DFT results

Within HSE, a vacant magnesium site complexed with hydrogen in an interstitial position in B1 magnesia (charge 0, spin 1/2, about C4v symmetry, nucleus: Mg with 6 O at 2.01 to 2.23 Å, 2.23 Å from the atom with the most spin) (remark: HSE06, which gave the structure, may spread the hole too far; the isotropic part lacks core polarization) is found to have a ²⁵Mg principal hyperfine coupling constant of smallest magnitude of 4.01 MHz, a ²⁵Mg HFC principal component Aii (middle in magnitude) of 6.45 MHz and a principal value of A(²⁵Mg) with the greatest magnitude of 6.45 MHz.
Within HSE, magnesium substituting for indium in bixbyite indium(III) oxide (Ia-3, cubic) (charge +1, spin 1, on the In site with 6 O at a mean 2.19 Å, about C1 symmetry, nucleus: Mg with 6 O at 2.06 to 2.20 Å, part of the defect, 2.2 Å from the atom with the most spin) (remark: a lower, rearranged state exists; the isotropic part lacks core polarization) is found to have a ²⁵Mg principal hyperfine coupling constant of smallest magnitude of 3.13 MHz, a ²⁵Mg HFC principal component Aii (middle in magnitude) of 3.18 MHz and a principal value of A(²⁵Mg) with the greatest magnitude of 3.44 MHz.
Within HSE, Mg on Si's site next to a vacancy of O in alpha-quartz SiO2 (P3221) (charge -1, spin 1/2, about C1 symmetry, nucleus: Mg with 3 O at 1.82 to 1.85 Å, part of the defect, 3.22 Å from the atom with the most spin) (remark: the isotropic part lacks core polarization) is found to have a ²⁵Mg principal hyperfine coupling constant of smallest magnitude of -1.99 MHz, a ²⁵Mg HFC principal component Aii (middle in magnitude) of -1.99 MHz and a principal value of A(²⁵Mg) with the greatest magnitude of -4.36 MHz.
Within HSE, magnesium substituting for silicon in beta-silicon nitride (P63/m, hexagonal) (charge -1, spin 1/2, about Cs symmetry, nucleus: Mg with 4 N at 1.93 to 2.01 Å, part of the defect, 2.01 Å from the atom with the most spin) (remark: the isotropic part lacks core polarization) is found to have a ²⁵Mg principal hyperfine coupling constant of smallest magnitude of 2.38 MHz, a ²⁵Mg HFC principal component Aii (middle in magnitude) of 2.84 MHz and a principal value of A(²⁵Mg) with the greatest magnitude of 2.95 MHz.
Magnesium substituting for aluminum in 2H-aluminum nitride (charge 0, spin 1/2, about C3v symmetry, nucleus: Mg with 4 N at 1.99 to 2.25 Å, part of the defect, 2.25 Å from the atom with the most spin) was studied in HSE (remark: the isotropic part lacks core polarization), where its ²⁵Mg principal hyperfine coupling constant of smallest magnitude equals 5.66 MHz, its ²⁵Mg HFC principal component Aii (middle in magnitude) equals 10.9 MHz and its principal value of A(²⁵Mg) with the greatest magnitude equals 10.9 MHz.